Calculations on gaseous Cu(allyl)⁺ (doublet, cation of: (allyl)copper) with ωB97X-D3(BJ) yield a zero-point energy of 1.862 eV.